DFT results

Formula	Case	Functional	Remark	Result
a-InGaZnO₄ (low density, 5.24 g/cc)	O atom (neighbours Zn at 1.96 Å (which has 4 O), In at 2.09 Å (4 O), In at 2.15 Å (5 O), Zn at 2.26 Å (4 O); 3.34 Å from the defect) at an O vacancy holding two H (charge 0; as two H on metals; the missing O was bonded to 1 In, 1 Ga and 1 Zn; nearest metals Ga at 1.7 Å, Zn at 2.0 Å, In at 2.6 Å, Zn at 3.0 Å and In at 3.6 Å)	LAK ΔSCF on r²SCAN geometries	not checked against measurements; a learned potential made the glass; includes a lasting rearrangement of the glass	O 1s chemical shift in binding energy, referenced to the average of all O sites in the defect-free film 0.32 eV
amorphous oxide with a metal composition of In:Ga:Zn = 2:1:3	O atom (neighbours Zn at 1.98 Å (which has 4 O), In at 2.08 Å (5 O), Zn at 2.28 Å (5 O), In at 2.30 Å (5 O); 2.66 Å from the defect) at interstitial H (charge -1; as H on metal; nearest metals Zn at 1.6 Å, In at 1.9 Å, In at 3.1 Å, In at 3.3 Å and Zn at 3.5 Å)	r²SCAN ΔSCF	not checked against measurements; a learned potential made the glass; usually not the lowest form at this charge; without the cell's charged background, about 0.2 eV higher per unit of positive charge	O 1s chemical shift in binding energy, referenced to the average of all O sites in the defect-free film -0.56 eV
amorphous HfO₂/amorphous Al₂O₃ heterostructure	O atom (bonded to 3 Hf at 2.04 to 2.36 Å; 4.7 Å from the defect's centre; 3.3 Å into the amorphous HfO2 from the other interface) at an O vacancy (charge 0; 4.1 Å into the amorphous HfO2 from the interface) in a stack	r²SCAN ΔSCF on HSE06 geometries	atoms' shifts narrowly missed their lab check; one small model of the interface	O 1s core-level shift relative to the same atom in the defect-free structure -0.06 eV
amorphous In-Ga mixed oxide with a molar In-to-Ga ratio of 2:1	O atom (of a hydroxyl; neighbours In at 2.23 Å (which has 6 O), In at 2.26 Å (5 O); H at 0.971 Å; 0.97 Å from the defect) at interstitial H (charge +1; as a hydroxyl; nearest metals In at 2.6 Å, In at 2.6 Å, In at 2.8 Å, Ga at 2.8 Å and Ga at 3.0 Å)	r²SCAN ΔSCF	a learned potential made the glass; without the cell's charged background, about 0.2 eV higher per unit of positive charge	O 1s chemical shift in binding energy, referenced to the average of all O sites in the defect-free film 1.23 eV
amorphous In-Zn oxide (In:Zn = 1:2)	O atom (of a hydroxyl; neighbours In at 2.15 Å (which has 6 O), In at 2.16 Å (5 O); H at 1.005 Å; 1.01 Å from the defect) at interstitial H (charge +1; as a hydroxyl; nearest metals Zn at 2.2 Å, In at 2.5 Å, In at 2.7 Å, Zn at 2.8 Å and Zn at 2.9 Å)	LAK ΔSCF on r²SCAN geometries	a learned potential made the glass; without the cell's charged background, about 0.2 eV higher per unit of positive charge	O 1s chemical shift in binding energy, referenced to the average of all O sites in the defect-free film 0.91 eV
Al₂SiO₅ on (0001) GaN	O atom (bonded to 1 Si at 1.62 Å and 2 Al at 1.81 to 2.09 Å; 3.1 Å from the defect's centre; 3.1 Å into the amorphous Al2SiO5 from the interface at the Ga face (0001) of GaN) at a Ga dangling bond (backed by three N) with added OH (charge 0; 0.2 Å into the amorphous Al2SiO5 from the interface at the Ga face (0001) of GaN) in a stack	r²SCAN ΔSCF on HSE06 geometries	atoms' shifts narrowly missed their lab check; one small model of the interface	O 1s core-level shift relative to the same atom in the defect-free structure 0.46 eV
SiO2 on Si(001) (model 3)	O atom (bonded to 2 Si at 1.61 Å with an angle of 140°; 3.6 Å from the defect's centre; 3.0 Å into the amorphous SiO2 from the interface) at a Si dangling bond (backed by three Si, a centre of the Pb family) with added SH (charge 0; 0.3 Å into the amorphous SiO2 from the interface) in a stack	PBEsol ΔSCF on HSE06 geometries	atoms' shifts narrowly missed their lab check; one small model of the interface	O 1s core-level shift relative to the same atom in the defect-free structure -0.17 eV; initial-state component of the O 1s CLS vs. the same atom in the defect-free cell -0.09 eV; final-state (screening) contribution to the O 1s binding energy shift relative to the same atom in the defect-free structure -0.08 eV
SiO₂ on polar 4H-SiC surfaces	O atom (bonded to 2 Si at 1.61 to 1.62 Å with an angle of 156°; 3.1 Å from the defect's centre; 2.0 Å into the amorphous SiO2 from the interface at the C face (000-1) of 4H-SiC) at a C dangling bond (backed by three Si) with P in place of the C (charge 0; 0.3 Å into the 4H-SiC from the interface at the C face (000-1) of 4H-SiC) in a stack	HSE06 ΔSCF	atoms' shifts narrowly missed their lab check; one small model of the interface	O 1s core-level shift relative to the same atom in the defect-free structure -0.19 eV
amorphous oxide with a metal composition of In:Ga:Zn = 2:3:1	O atom (of a hydroxyl; neighbours Ga at 2.03 Å (which has 6 O), Zn at 2.12 Å (5 O), In at 2.20 Å (6 O); H at 1.008 Å; 1.01 Å from the defect) at interstitial H (charge -1; as a hydroxyl; nearest metals Zn at 2.3 Å, Zn at 2.4 Å, In at 2.6 Å, Ga at 2.6 Å and Ga at 2.7 Å)	LAK ΔSCF on r²SCAN geometries	a learned potential made the glass; metals trap two of the electrons, and in HSE06 such forms are almost never as stable as charge +1; includes a lasting rearrangement of the glass; without the cell's charged background, about 0.2 eV higher per unit of positive charge	O 1s chemical shift in binding energy, referenced to the average of all O sites in the defect-free film 0.76 eV
amorphous oxide with a metal composition of In:Ga:Zn = 2:1:2	O atom (neighbours Zn at 1.86 Å (which has 4 O), Zn at 1.95 Å (4 O), In at 2.02 Å (5 O); 2.81 Å from the defect) at an O vacancy holding one H (charge -1; as H on metal; the missing O was bonded to 1 Ga and 3 Zn; nearest metals Zn at 1.7 Å, Ga at 2.1 Å, Zn at 2.5 Å, Zn at 2.8 Å and In at 2.8 Å)	r²SCAN ΔSCF	not checked against measurements; a learned potential made the glass; it may ionize in a larger cell; metals trap two of the electrons, and in HSE06 such forms are almost never as stable as charge +1; without the cell's charged background, about 0.2 eV higher per unit of positive charge	O 1s chemical shift in binding energy, referenced to the average of all O sites in the defect-free film -0.23 eV
bare Mo(110)	O atom (bonded to C, and to 2 Mo of the surface; one of 2 alike) of intact adsorbed dicobalt hexacarbonyl tert-butylacetylene, coverage 0.65 per nm²	PBEsol ΔSCF on r²SCAN+rVV10 geometries	not checked against measurements; partly dissociated, with a bond stretched by over 18%	ΔE_B(O 1s) + Φ(adsorbate-free surface), relative to gaseous Co2(CO)6(HC≡CtBu), O bonded to C -3.32 eV
hexagonal lanthanum(III) oxide	H–Si complex (Hᵢ–Si_{La}), charge -2, atom: O with 1 Si at 1.72 Å and 3 La at 2.50 to 2.77 Å, 1.7 Å from the defect	r²SCAN ΔSCF	such values missed their lab check	O 1s binding energy shift with respect to the corresponding site in the pristine bulk 0.54 eV; O 1s core-level shift with respect to the site-averaged pristine bulk value 0.67 eV; initial-state component of the oxygen 1s XPS chemical shift, referenced to the same crystallographic site in the defect-free host 0.31 eV; ΔE_B(O 1s) due to final-state effects (vs. the same site in the pristine host) 0.23 eV
amorphous oxide with a metal composition of In:Ga:Zn = 1:3:2	O atom (of those within 4 Å) whose 1s level changes most at an O vacancy holding one H (charge -1; with two electrons trapped on metals)	HSE06 ΔSCF on r²SCAN geometries	not checked against measurements; a learned potential made the glass; without the cell's charged background, about 0.2 eV higher per unit of positive charge; some sites may ionize in a larger cell; some sites aren't minima in HSE06; some sites include a lasting rearrangement of the glass; most sites are probably less stable than at charge +1	avg. ΔBE(O 1s) (3 sites bonded to 1 In + 1 Ga + 1 Zn, vs. mean O BE of the defect-free film) -0.60 eV
germanium	O–Ga complex (Oᵢ–Ga_{Ge}), at the measured lattice, charge -1, atom: O with 2 Ge at 1.79 to 1.81 Å, part of the defect	r²SCAN ΔSCF	such values missed their lab check; one k-point can split like atoms by about 0.3 eV	O 1s BE shift referenced to the O_i defect with charge 0 -0.31 eV; initial-state O 1s binding-energy shift with respect to the O interstitial with charge 0 -0.26 eV; final-state contribution to the O 1s core-level shift relative to interstitial O in charge state 0 -0.05 eV
H/Ru(0001) (1 ML, fcc hollow)	O atom (in C8H21HfO4; bonded to C and Hf; O-C 1.40 Å, O-Hf 1.91 Å) of reacted Hf(OEt)4 (turned into C8H21HfO4 (with H from the slab, on Ru)), coverage 0.63 per nm²	PBEsol ΔSCF on r²SCAN+rVV10 geometries	not checked against measurements; other products may be lower	core-level O 1s binding-energy shift (relative to O bonded to C and Hf in gaseous Hf(OEt)4, a mean over 4 such atoms, after adding the adsorbate-free surface's work function) -0.77 eV
amorphous oxide with a metal composition of In:Ga:Zn = 2:1:1	O atom (neighbours In at 2.07 Å (which has 5 O), In at 2.23 Å (6 O), In at 2.27 Å (6 O), In at 2.39 Å (5 O); 2.26 Å from the defect) at an O vacancy (charge +2; the missing O was bonded to 3 In and 1 Ga; nearest metals In at 2.2 Å, In at 2.3 Å, Ga at 2.4 Å, In at 2.5 Å and In at 3.3 Å)	HSE06 ΔSCF on r²SCAN geometries	not checked against measurements; a learned potential made the glass; without the cell's charged background, about 0.2 eV higher per unit of positive charge	O 1s chemical shift in binding energy, referenced to the average of all O sites in the defect-free film 0.19 eV
OH-terminated anatase TiO₂(001) (4.7 terminal OH nm⁻²)	O atom (in C4H8O; bonded to C, and to Ti of the surface; accepting an H bond from O) of reacted butanal (turned into C4H9O2 (with OH from the slab, on Ti)), coverage 0.78 per nm²	r²SCAN ΔSCF on r²SCAN+rVV10 geometries	not checked against measurements; the real surface's full reconstruction is left out; other products may be lower	core-level O 1s binding-energy shift (relative to O bonded to C in gaseous butanal) -1.37 eV; initial-state part of the O 1s shift (relative to O bonded to C in gaseous butanal) 1.14 eV; final-state (screening) part of the O 1s shift (relative to O bonded to C in gaseous butanal) -2.51 eV
amorphous oxide with a metal composition of In:Ga:Zn = 1:2:1	O atom (neighbours Ga at 1.82 Å (which has 4 O), Zn at 1.95 Å (3 O), Ga at 2.07 Å (6 O); 2.59 Å from the defect) at interstitial H (charge -1; as H on metal; nearest metals Ga at 1.6 Å, Zn at 2.2 Å, Zn at 2.6 Å, Ga at 3.1 Å and Ga at 3.2 Å)	r²SCAN ΔSCF	not checked against measurements; a learned potential made the glass; usually not the lowest form at this charge; includes a lasting rearrangement of the glass; without the cell's charged background, about 0.2 eV higher per unit of positive charge	O 1s chemical shift in binding energy, referenced to the average of all O sites in the defect-free film -0.47 eV
amorphous In-Ga-Zn oxide (In:Ga:Zn = 3:2:1)	O atom (neighbours In at 2.04 Å (which has 5 O), In at 2.07 Å (5 O), In at 2.28 Å (7 O); 3.88 Å from the defect) at an O vacancy with one H 2.9 Å away (charge -1; as H on metal; the missing O was bonded to 1 In, 1 Ga and 2 Zn; the metals nearest to the vacant site are Ga at 1.7 Å, In at 1.9 Å, Zn at 2.2 Å, Zn at 2.3 Å and In at 3.6 Å)	HSE06 ΔSCF on r²SCAN geometries	not checked against measurements; a learned potential made the glass; it may ionize in a larger cell; metals trap two of the electrons, and in HSE06 such forms are almost never as stable as charge +1; without the cell's charged background, about 0.2 eV higher per unit of positive charge	O 1s chemical shift in binding energy, referenced to the average of all O sites in the defect-free film -0.84 eV
La-doped HfO₂/SiO₂/Si(001)	O atom (bonded to 1 B at 1.35 Å and 1 Si at 1.67 Å with an angle of 136°; bonded to the added B; 0.3 Å into the Si from the Si/SiO2 interface at the channel's lower face) at a Si dangling bond (backed by two Si and one O) with B in place of the Si (charge 0; 1.0 Å into the Si from the Si/SiO2 interface at the channel's lower face) in a stack	PBEsol ΔSCF on HSE06 geometries	atoms' shifts narrowly missed their lab check; one small model of the interface	O 1s core-level shift relative to the same atom in the defect-free structure 0.42 eV; initial-state component of the O 1s CLS vs. the same atom in the defect-free cell 0.53 eV; final-state (screening) contribution to the O 1s binding energy shift relative to the same atom in the defect-free structure -0.11 eV
Hf₀.₅Zr₀.₅O₂ on SiO₂/Si(001)	O atom (bonded to 1 Hf at 1.93 Å and 1 Zr at 1.99 Å with an angle of 102°; 2.4 Å from the defect's centre; 0.2 Å into the amorphous SiO2 from the SiO2/Hf0.5Zr0.5O2 interface nearest the channel's lower face) at interstitial H (charge -1; 2.2 Å into the amorphous SiO2 from the SiO2/Hf0.5Zr0.5O2 interface nearest the channel's lower face) in a stack	r²SCAN ΔSCF on HSE06 geometries	atoms' shifts narrowly missed their lab check; one small model of the interface	O 1s core-level shift relative to the same atom in the defect-free structure -2.12 eV
amorphous HfO₂/amorphous InGaZn₄O₇ heterostructure	O atom (bonded to 1 H at 1.00 Å, 2 Zn at 2.04 to 2.05 Å and 1 In at 2.14 Å; bonded to the added H; 2.2 Å into the amorphous InGaZn4O7 from the interface) at an O vacancy with added 2 H (charge +4; 2.0 Å into the amorphous InGaZn4O7 from the interface) in a stack	r²SCAN ΔSCF on HSE06 geometries	atoms' shifts narrowly missed their lab check; one small model of the interface; includes a wider rearrangement of the stack; the passivant doesn't stay bonded at the defect	O 1s chemical shift from the average binding energy in the bulk-like region of the amorphous InGaZn₄O₇ in the absence of the defect 2.00 eV
amorphous Al₂O₃ film with TiN(001) top and bottom electrodes	added O atom (bonded to 2 Al at 1.86 to 1.91 Å and 1 Ti at 1.97 Å; 1.9 Å into the amorphous Al2O3 from the electrode's outer plane) at interstitial O (1.9 Å into the amorphous Al2O3 from the electrode's outer plane) in a stack	r²SCAN ΔSCF	atoms' shifts narrowly missed their lab check; one small model of the interface; the stack has a lower, rebuilt form; includes a wider rearrangement of the stack; the shift's zero is unsure by a few tenths of an eV	E_B(O 1s) − ⟨E_B⟩(O 1s in defect-free amorphous Al₂O₃, 3–5.5 Å from the metal) -2.17 eV
relaxed-Si₀.₅Ge₀.₅(001)/SiO₂ heterostructure	O atom (bonded to 2 Si at 1.61 to 1.65 Å with an angle of 134°; 3.4 Å from the defect's centre; 1.3 Å into the amorphous SiO2 from the interface) at a Ge dangling bond (backed by two Si and one Ge) (charge -1; 0.7 Å into the Si0.5Ge0.5 from the interface) in a stack	PBEsol ΔSCF on HSE06 geometries	atoms' shifts narrowly missed their lab check; one small model of the interface; the alloy is an ordered stand-in	O 1s chemical shift from the average binding energy in the bulk-like region of the amorphous SiO₂ in the absence of the defect -1.32 eV; initial-state (IS) core-level shift ΔE_IS of O 1s, with the mean binding energy inside the defect-free amorphous SiO₂ taken as zero -0.54 eV; O 1s final-state shift, referenced to the mean peak position in the interior of the pristine amorphous SiO₂ -0.78 eV